Calculated properties

[RPA+ on HSE06's orbitals] aluminum nitride, nitrogen diffusion via vacancies, wurtzite, triply positive (remark: not checked against measurements): 1NN hop barrier (d = 3.07 Å) = 3.03 eV
[r2SCAN] B1 holmium monoselenide(100) slab, top layer HoSe, then HoSe: E_surf = 0.48 J m⁻²
[r2SCAN+rVV10 with HSE06 band edges] 2H-tungsten disulphide (P6₃/mmc), indium at the tungsten position (remark: further charges may be stable): charge-state transition level (-/0) referenced to the VBM = 0.44 eV, charge-state transition level (-/0) under the CBM = 1.13 eV
[r2SCAN+U] manganese(II) tungstate(011) slab (P2/c), top layer O, then Mn: isotropic part of the surface stress tensor (positive for tension) = 0.9 N/m
[r2SCAN on a learned potential's paths] η-Ta2N3 (Pnma), N migration by the interstitial mechanism, path: the easiest: migration barrier = 0.97 eV
[r2SCAN+rVV10 with HSE06 band edges] galena (lead sulphide) (Fm3̄m), bismuth at the lead position (remark: further charges may be stable): charge-state transition level (0/+) referenced to the VBM = 0.80 eV, charge-state transition level (0/+) under the CBM = 0.00 eV
[r2SCAN+rVV10 with HSE06 band edges] Ba₃Si₂As₄ (C2/c), arsenic vacancy defect, site 8f at 0.24 0.43 0.25 (remark: further charges may be stable): charge-state transition level (+/3+) referenced to the VBM = 0.18 eV, charge-state transition level (+/3+) under the CBM = 1.14 eV, charge-state transition level (0/+) referenced to the VBM = 1.31 eV, charge-state transition level (0/+) under the CBM = 0.02 eV
[r2SCAN] AlSiP₃ (Pnma): formation energy relative to the convex hull = 12 meV/atom, E_coh = 4.06 eV per atom, theoretical density = 2.76 g cm⁻³
[r2SCAN] tetragonal spinel Cu₂GeO₄(001) slab, top layer half a plane of Cu, then 2 O: m_loc of the uppermost Cu sites = 0.57 μ_B
[r2SCAN] Sc₆GeS₄(001) slab (Cmcm), top layer Sc, then S and Sc and, on the other side, top layer S, then Sc: average surface energy = 1.24 J m⁻², average isotropic surface stress (positive = tensile) = 0.5 N/m
[r2SCAN+rVV10] CuInSiTe₄(001) slab (I4̄), top layer Si, then 2 Te, from the bulk band edges: E_vac − E_CBM = 4.14 eV
[r2SCAN+U+rVV10] K₃Mo₂Br₉(0001) slab (P6₃/m), top layer K, then 3 Br: vertical relaxation of surface potassium (negative towards the centre of the slab) = -0.67 angstrom
[r2SCAN with HSE06 band edges] monoclinic gallia, yttrium at the gallium position, site 4i at 0.34 0 0.19, in the growth that favours it most: defect formation energy with EF halfway between the VBM and CBM = 1.39 eV
[r2SCAN+rVV10] lead monoxide (Pnma): electron affinity EEA of the free-standing monolayer = 2.20 eV, vertical distance between the top and bottom atoms of a layer = 2.77 angstrom, repeat distance per layer in the bulk = 6.03 angstrom, minimum interatomic separation between neighbouring layers = 3.85 angstrom
[r2SCAN] MgTiIrAl (F-43m), (110) surface, ending in MgTiIrAl over MgTiIrAl: vertical relaxation of surface magnesium (negative towards the centre of the slab) = 0.82 angstrom, vertical relaxation of surface iridium (negative towards the centre of the slab) = -0.21 angstrom, vertical relaxation of surface aluminum (negative towards the centre of the slab) = -0.02 angstrom, vertical relaxation of surface titanium (negative towards the centre of the slab) = -0.09 angstrom
[r2SCAN] gallium(III) nitride (P6₃mc), diffusion of the In_Ga-Vac_Ga complex, wurtzite, triply negative: energy barrier for migration within the (0 0 1) plane = 2.13 eV, highest transition state energy for dopant hopping = 1.34 eV, upper bound on the 3D migration barrier = 2.28 eV
[r2SCAN] yttrium oxyfluoride(100) slab (Pnma), top layer F, then Y, from the bulk band edges: ionisation energy = 5.64 eV
[r2SCAN] Ni2Cu8Au (C2/m), neutral Cu vacancy, site 4i at 0.45 0 0.28, Cu-rich: defect formation enthalpy ΔHf = 0.93 eV
[r2SCAN] Ba₂Zn₂O₂TeSe(112̄0) slab (P3m1), top layer Ba₂Zn₂O₂TeSe, then Ba₂Zn₂O₂TeSe, from the bulk band edges: E_vac − E_CBM = 2.38 eV
[r2SCAN] Sr₂Mg₁₇(101̄0) slab (P6₃/mmc), top layer 2 Mg, then Sr₂Mg₂: work function = 3.05 eV
[HSE06] ordered Mg₀.₂₅Cd₀.₇₅Te(010) slab (Amm2), top layer half a plane of Cd₂Te₂, then MgCdTe₂, from the bulk band edges: E_vac − E_CBM = 4.10 eV
[HSE06] trirutile-type magnesium bismuthate, interstitial hydrogen: charge-state transition level (0/+) referenced to the VBM = 1.02 eV, charge-state transition level (0/+) under the CBM = 0.01 eV
[r2SCAN with HSE06 band edges] CaCuSF (P4/nmm), oxygen at the fluorine position, in the growth that favours it most: energy of formation for net charge 0 with the electron chemical potential at the VBM = 1.10 eV, energy of formation for net charge -1 with the electron chemical potential at the VBM = 1.22 eV
[r2SCAN+rVV10 with HSE06 band edges] C20H44Li2N4 (P-1), Li vacancy, in equilibrium with the phases into which the crystal would decompose: defect formation energy with EF halfway between the VBM and CBM = 0.57 eV
[r2SCAN+rVV10] BaSr₅Te₆(111) slab (C2/m), top layer Sr₂Te₂, then BaSrTe₂, from the bulk band edges: E_vac − E_CBM = 2.67 eV
[r2SCAN+rVV10] 1T'-TaTe2 (C2/m), Ta and Te on each other's sites, charge: 0 (remark: ends as another defect, in which an exchanged atom lies far from the site that it was given): close anti-site pair energy = 3.82 eV
[r2SCAN] Bi₃AlO₆(010) slab (Cmc2₁), top layer 2 O, then O, from the bulk band edges: ionisation energy = 6.31 eV
[PBE0] monoclinic HfO2 (P21/c), S on O's site next to interstitial N (remark: S_O–N_i(+8) may not be converged; S_O–N_i(+6) may not be converged; S_O–N_i can rearrange into a lower defect; a level of S_O–N_i may be missing): charge-state transition level (6+/8+) referenced to the VBM = 0.95 eV
[r2SCAN on a learned potential's paths] scandium niobate (C2/m), scandium diffusion via vacancies, ion charge: 3, path: the easiest that leads in all three directions: energy barrier for 3D migration = 2.82 eV
[r2SCAN+U] Ba3CoNb2O9 (P-3m1), (01-12) surface, ending in half a plane of O over BaNbO: m_loc of the uppermost Co sites = 2.58 μ_B
[r2SCAN] SrAu₃Ga₄(001) slab (P4/mmm), top layer Sr, then Au: work function = 2.42 eV
[HSE06] lithiowodginite (LiTa₃O₈), oxygen vacancy defect, site 8f at 0.15 0.05 0.06 (remark: further charges may be stable): charge-state transition level (+/2+) referenced to the VBM = 3.96 eV, charge-state transition level (+/2+) under the CBM = 0.98 eV, charge-state transition level (0/+) referenced to the VBM = 4.00 eV, charge-state transition level (0/+) under the CBM = 0.94 eV